Calculated properties

Within RPBE, the (010) surface of Na2CuO2 [Immm] (6.8 Å film) is found to have a magnetization M of 0.00 μB per atom.
Within DFT (LDA), a two-dimensional crystal of Cd$_2$FeCoBr$_8$ is found to have a magnetization M of 0.58 μB per atom.
Within DFT-PBE, the (10-10) surface of hcp Co [P63/mmc] (10.8 Å film) is found to have a magnetization M of 1.67 μB per atom.
Within DFT-PBE, the manganese tungsten oxide (001) surface [P2/c] (film 5.0 angstroms in thickness) is found to have a magnetization M of 0.83 μB per atom.
Y166 [P6/mmm] was studied in revPBE, where its magnetization M equals 1.01 μB per atom.
Within DFT (LDA), the Fe$_3$Co$_2$Pt (110) surface [P4/mmm] (film 3.9 angstroms in thickness) is found to have a magnetization M of 2.11 μB per atom.
ordered FeSe$_{0.5}$Te$_{0.5}$ [P$\bar{6}$m2] was studied in PW91, where its magnetization M equals 1.05 μB per atom.
MnCoPdNi$_5$ [P4/mmm] was studied in DFT-PBE, where its magnetization M equals 1.11 μB per atom.